Relaxed structures from a DFT study of interstitial H in amorphous In-Si oxide (In:Si = 5:1)

They can include metastable forms and reference structures, such as a clean host or a free molecule. Learned potentials proposed many of the starting structures, and made any amorphous part.

A periodic cell (HIn50O95Si10, charge -1), relaxed in r2SCAN:
156
Lattice="12.8257 0 0 0 12.8257 0 0 0 12.8257" pbc="T T T"
O 5.042 0.623 0.012
Si 4.183 1.947 0.171
In 9.85 5.635 0.182
O 7.942 6.5 0.158
O 4.56 7.829 0.248
O 12.409 3.729 0.317
In 3.299 9.646 0.361
In 6.472 4.974 0.486
In 12.431 8.015 0.544
In 10.314 12.396 0.579
O 2.719 1.685 0.832
In 6.899 11.191 0.773
O 10.779 1.54 0.871
O 4.907 3.134 1.068
O 0.424 6.158 1.19
O 10.414 7.664 1.223
O 2.431 11.38 1.154
O 2.857 4.901 1.424
In 8.178 8.115 1.578
O 7.809 4.175 1.848
O 0.57 0.551 1.869
Si 4.116 4.157 2.118
O 0.128 9.248 2.12
In 11.599 2.848 2.212
O 10.341 4.748 2.219
In 0.22 11.36 2.197
O 5.23 5.337 2.342
O 8.301 10.162 2.257
O 3.385 9.191 2.436
O 5.68 11.386 2.357
O 10.97 11.671 2.41
O 6.345 8.338 2.517
In 4.595 7.399 2.711
In 1.936 1.735 2.871
Si 8.795 4.944 2.857
O 0.615 3.41 2.958
In 1.31 5.349 2.951
O 8.701 6.568 3.018
In 3.697 11.314 2.972
In 10.737 7.273 3.328
O 3.615 3.245 3.384
O 2.689 6.865 3.465
In 1.569 8.763 3.524
In 9.63 10.897 3.736
In 8.141 2.068 3.835
O 12.708 6.818 3.814
In 6.57 9.993 3.768
O 1.583 10.984 3.816
O 10.546 2.105 3.869
O 3.422 0.379 3.954
O 8.552 4.269 4.304
O 10.287 9.024 4.371
O 4.689 10.36 4.68
O 7.774 11.411 4.69
O 1.155 1.421 4.841
H 5.972 4.16 4.781
In 4.378 1.933 5.027
O 4.929 7.25 5.002
O 1.573 5.081 5.21
O 7.417 8.389 5.262
Si 10.976 2.402 5.399
O 5.785 3.472 5.436
O 10.394 6.391 5.365
In 1.643 12.347 5.396
O 12.001 3.663 5.537
In 2.912 6.744 5.593
O 1.878 8.593 5.574
O 10.178 11.8 5.627
In 12.392 5.81 5.669
In 1.204 3.147 5.947
Si 6.277 7.438 5.914
O 11.658 1.085 6.096
O 9.62 2.824 6.193
In 8.968 5.088 6.212
O 6.871 5.942 6.237
In 9.467 8.379 6.167
O 5.387 0.68 6.345
O 12.777 11.438 6.307
In 4.753 11.516 6.296
Si 11.433 12.344 6.474
O 3.118 2.641 6.571
In 8.219 11.84 6.622
O 2.799 11.591 6.933
In 0.555 9.12 7.029
O 0.328 6.872 7.249
In 5.923 4.316 7.349
O 5.905 8.119 7.38
O 11.352 8.929 7.401
O 8.728 9.923 7.438
O 3.373 6.163 7.502
O 9.227 6.867 7.691
O 6.305 11.326 7.658
O 8.136 0.646 7.924
O 7.984 4.177 7.862
O 0.622 3.855 7.96
O 10.948 12.274 8.037
In 9.176 2.435 8.181
O 11.045 4.902 8.296
In 6.039 0.681 8.394
In 3.073 1.999 8.515
O 11.264 2.272 8.603
O 1.249 0.701 8.684
O 5.285 2.757 8.667
In 1.695 5.656 8.735
In 11.298 7 8.691
In 6.946 9.625 8.689
Si 12.024 3.719 8.794
In 4.525 7.347 8.825
O 1.562 9.671 8.815
In 10.447 10.307 8.776
In 2.261 11.687 9.004
O 4.02 0.207 9.137
O 5.784 5.592 9.085
In 7.854 6.213 9.103
O 2.801 3.873 9.542
In 12.161 0.485 9.564
O 0.244 6.758 9.808
O 5.063 9.162 9.768
O 10.44 8.496 9.935
O 8.632 10.845 9.931
O 7.477 8.059 10.126
O 12.101 11.186 10.11
O 8.59 2.33 10.186
O 2.966 6.937 10.169
O 6.476 0.013 10.312
O 12.403 3.669 10.386
In 5.016 3.965 10.444
O 8.823 5.109 10.479
In 1.346 8.377 10.456
In 8.491 0.055 10.706
O 10.56 0.563 11.014
Si 8.425 3.67 11.105
O 2.587 11.718 11.136
In 1.626 3.125 11.151
In 9.043 9.188 11.24
In 4.66 12.271 11.162
O 0.514 1.39 11.43
O 3.764 2.539 11.517
O 6.883 3.662 11.63
In 5.868 8.582 11.632
Si 11.938 10.655 11.636
O 12.586 9.18 11.661
In 11.282 2.397 11.867
O 1.449 5.078 11.871
O 4.889 5.374 11.95
O 11.663 6.105 12.097
O 10.417 10.516 12.209
O 9.56 3.621 12.288
O 5.125 10.54 12.327
In 3.122 6.346 12.385
O 1.926 8.146 12.507
In 1.542 0.054 12.746
Si 0.054 5.218 12.725
O 7.564 9.304 12.654
O 12.571 11.658 12.751
O 8.314 12.451 12.782

A periodic cell (HIn50O95Si10, charge -1), relaxed in HSE06:
156
Lattice="12.8257 0 0 0 12.8257 0 0 0 12.8257" pbc="T T T"
Si 4.177 1.963 0.174
In 9.85 5.609 0.182
O 7.952 6.458 0.186
O 4.597 7.838 0.196
O 12.376 3.77 0.324
In 3.356 9.639 0.362
In 6.461 4.956 0.479
In 12.395 8.028 0.586
In 10.34 12.4 0.6
O 2.732 1.67 0.846
In 6.94 11.158 0.776
O 10.819 1.537 0.883
O 4.892 3.147 1.074
O 2.491 11.369 1.134
O 0.438 6.193 1.163
O 10.409 7.651 1.265
O 2.846 4.917 1.435
In 8.165 8.089 1.576
O 0.618 0.506 1.876
O 7.759 4.144 1.863
Si 4.099 4.167 2.122
O 0.174 9.245 2.139
In 11.575 2.889 2.216
O 10.287 4.727 2.199
In 0.228 11.348 2.202
O 5.213 5.347 2.335
O 8.311 10.128 2.259
O 5.709 11.379 2.336
O 3.443 9.195 2.434
O 10.976 11.644 2.418
O 6.345 8.329 2.53
In 4.604 7.387 2.744
In 1.927 1.743 2.87
O 0.608 3.412 2.923
Si 8.751 4.924 2.853
In 1.292 5.359 2.938
In 3.731 11.351 2.948
O 8.671 6.545 3.019
O 3.609 3.251 3.385
In 10.691 7.24 3.357
O 2.669 6.887 3.465
In 1.646 8.818 3.519
In 9.64 10.863 3.739
In 8.111 2.046 3.764
O 12.636 6.716 3.791
In 6.57 9.992 3.76
O 1.622 11.003 3.801
O 3.433 0.396 3.941
O 10.544 2.132 3.867
O 8.522 4.254 4.3
O 10.263 8.996 4.391
O 4.705 10.405 4.667
O 7.794 11.381 4.682
H 5.958 4.145 4.808
O 1.187 1.434 4.853
In 4.346 1.937 5.043
O 4.911 7.238 5.011
O 1.57 5.079 5.204
O 7.403 8.374 5.277
Si 10.973 2.417 5.394
O 10.368 6.375 5.39
In 1.645 12.351 5.386
O 5.74 3.471 5.462
O 12.018 3.66 5.532
In 2.884 6.738 5.587
O 1.836 8.575 5.566
O 10.176 11.791 5.631
In 12.374 5.794 5.661
Si 6.265 7.418 5.914
In 1.206 3.157 5.96
O 11.637 1.091 6.081
O 9.646 2.867 6.208
In 8.944 5.078 6.197
O 6.855 5.923 6.23
In 9.451 8.37 6.188
In 4.744 11.531 6.295
O 12.778 11.46 6.267
O 5.362 0.684 6.351
Si 11.435 12.349 6.46
O 3.098 2.629 6.593
In 8.219 11.828 6.608
O 2.799 11.616 6.932
In 0.551 9.078 7.053
O 0.283 6.862 7.236
In 5.953 4.291 7.366
O 5.893 8.091 7.379
O 11.351 8.94 7.408
O 8.723 9.924 7.445
O 3.314 6.211 7.506
O 6.305 11.313 7.636
O 9.213 6.872 7.706
O 8.116 0.672 7.841
O 7.996 4.175 7.857
O 0.604 3.877 7.965
O 10.981 12.27 8.031
In 9.181 2.428 8.172
In 6.049 0.679 8.384
O 11.041 4.917 8.353
In 3.077 1.991 8.527
O 11.262 2.28 8.615
In 6.929 9.601 8.646
O 1.254 0.695 8.725
O 5.292 2.758 8.681
In 1.678 5.658 8.743
In 11.289 7.008 8.698
Si 12.018 3.726 8.813
In 4.513 7.327 8.822
O 1.551 9.68 8.822
In 10.456 10.319 8.772
In 2.274 11.695 9.007
O 4.037 0.216 9.131
O 5.784 5.587 9.075
In 7.85 6.219 9.109
O 2.787 3.856 9.538
In 12.162 0.484 9.572
O 5.072 9.137 9.742
O 0.249 6.792 9.787
O 10.447 8.517 9.933
O 8.673 10.883 9.931
O 7.491 8.085 10.105
O 12.097 11.187 10.133
O 8.573 2.322 10.168
O 2.959 6.927 10.16
O 6.5 0.011 10.293
O 12.41 3.657 10.397
In 5.012 3.956 10.448
O 8.786 5.101 10.48
In 1.348 8.386 10.466
In 8.501 0.059 10.741
O 10.568 0.588 11.014
Si 8.412 3.656 11.095
O 2.621 11.755 11.123
In 1.625 3.133 11.155
In 9.052 9.228 11.218
In 4.684 12.296 11.163
O 0.531 1.402 11.464
O 3.746 2.562 11.53
O 6.875 3.647 11.629
In 5.886 8.614 11.6
O 12.592 9.174 11.7
Si 11.945 10.65 11.653
In 11.301 2.397 11.882
O 1.445 5.083 11.873
O 4.876 5.351 11.953
O 11.644 6.121 12.104
O 10.428 10.521 12.231
O 9.558 3.606 12.264
O 5.17 10.559 12.305
In 3.135 6.367 12.357
O 1.985 8.18 12.475
O 7.589 9.28 12.643
Si 0.049 5.243 12.715
In 1.564 0.043 12.752
O 5.057 0.661 12.814
O 12.588 11.65 12.763
O 8.342 12.439 12.804

A periodic cell (In50O95Si10), relaxed in r2SCAN:
155
Lattice="12.8257 0 0 0 12.8257 0 0 0 12.8257" pbc="T T T"
O 5.009 0.635 0.015
Si 4.17 1.973 0.152
In 9.924 5.628 0.183
O 12.406 3.717 0.272
O 4.548 7.813 0.283
O 7.959 6.276 0.404
In 3.275 9.633 0.368
In 12.473 8.012 0.496
In 10.297 12.388 0.548
In 6.476 4.825 0.576
O 10.785 1.521 0.773
O 2.703 1.726 0.814
In 6.896 11.151 0.758
O 4.922 3.124 1.093
O 2.406 11.386 1.144
O 0.432 6.14 1.175
O 10.427 7.686 1.179
O 2.857 4.88 1.427
In 8.186 8.076 1.63
O 0.55 0.589 1.872
Si 4.115 4.158 2.141
O 10.381 4.717 2.138
O 0.08 9.232 2.129
In 11.621 2.752 2.16
In 0.215 11.371 2.177
O 5.247 5.334 2.303
O 8.291 10.168 2.265
O 5.678 11.381 2.342
O 3.374 9.189 2.437
O 10.968 11.724 2.393
O 7.81 3.999 2.496
O 6.37 8.322 2.572
In 4.606 7.403 2.705
In 1.961 1.736 2.87
In 1.298 5.336 2.938
O 0.581 3.39 2.989
Si 9.015 5.002 3.013
In 3.694 11.324 2.961
O 8.846 6.613 3.091
In 10.842 7.486 3.311
O 3.624 3.262 3.413
O 2.711 6.838 3.462
In 1.565 8.759 3.513
O 10.351 2.086 3.729
In 9.591 11.007 3.702
O 12.738 6.841 3.799
In 6.575 10.022 3.78
O 1.576 10.991 3.794
O 3.442 0.399 3.919
O 10.3 9.168 4.345
In 8.016 2.792 4.362
O 9.155 4.505 4.572
O 4.68 10.347 4.662
O 7.723 11.566 4.65
O 1.172 1.401 4.831
In 4.418 1.928 5.035
O 4.967 7.243 5.027
O 1.5 5.07 5.193
Si 10.844 2.232 5.276
O 6.211 3.046 5.329
O 7.447 8.429 5.289
In 1.624 12.33 5.39
O 10.51 6.676 5.48
O 11.778 3.551 5.569
In 2.924 6.75 5.572
O 1.88 8.594 5.554
In 12.404 5.848 5.677
O 10.132 11.675 5.668
O 11.658 0.95 5.886
In 1.098 3.13 5.89
Si 6.33 7.423 5.917
O 9.344 2.208 5.992
O 6.963 5.923 6.203
In 9.529 8.544 6.173
In 4.682 11.422 6.333
O 12.767 11.365 6.277
O 5.25 0.592 6.405
Si 11.417 12.264 6.43
O 3.107 2.739 6.483
In 9.178 5.389 6.465
In 8.165 11.832 6.625
O 2.726 11.524 6.94
In 0.581 9.177 7.021
In 6.111 4.184 7.175
O 0.331 6.931 7.259
O 5.983 8.056 7.415
O 11.366 9.007 7.443
O 3.328 6.202 7.483
O 8.715 9.967 7.483
O 6.26 11.272 7.663
O 8.144 4.116 7.751
O 9.196 7.038 7.818
O 0.57 3.925 7.862
O 10.961 12.305 7.999
O 8.097 0.533 8.052
In 9.142 2.319 8.121
O 11.004 4.991 8.156
In 5.976 0.627 8.408
In 3.09 2.022 8.402
O 11.222 2.32 8.401
O 1.226 0.739 8.601
O 5.332 2.756 8.589
Si 11.96 3.766 8.666
In 1.679 5.672 8.703
In 11.333 7.104 8.705
In 6.942 9.615 8.725
In 4.54 7.292 8.8
O 1.564 9.687 8.83
In 10.439 10.364 8.822
O 5.819 5.513 8.973
In 2.213 11.72 9.015
O 3.959 0.24 9.147
In 7.793 6.28 9.156
In 12.153 0.536 9.493
O 2.787 3.861 9.469
O 0.251 6.759 9.82
O 5.055 9.105 9.768
O 10.47 8.554 9.99
O 8.607 10.843 9.967
O 8.549 2.356 10.146
O 12.115 11.239 10.099
O 2.987 6.903 10.166
O 7.475 8.077 10.203
O 12.33 3.668 10.26
O 6.422 12.809 10.329
In 5.039 3.971 10.385
In 1.388 8.37 10.444
O 8.755 5.119 10.478
In 8.451 0.074 10.661
O 10.533 0.62 10.889
In 1.622 3.123 11.064
Si 8.406 3.668 11.102
O 2.556 11.739 11.142
In 4.619 12.267 11.185
In 9.05 9.218 11.285
O 0.506 1.411 11.375
O 3.776 2.593 11.506
In 5.837 8.56 11.649
O 12.648 9.227 11.649
Si 11.971 10.687 11.618
O 6.888 3.598 11.7
In 11.269 2.416 11.795
O 1.464 5.05 11.845
O 4.954 5.371 11.923
O 11.701 6.107 12.066
O 10.45 10.539 12.198
O 9.549 3.631 12.276
O 5.113 10.518 12.328
In 3.16 6.307 12.365
O 1.932 8.107 12.505
In 1.526 0.092 12.74
Si 0.079 5.202 12.706
O 7.563 9.211 12.703
O 12.575 11.695 12.746
O 8.3 12.417 12.744
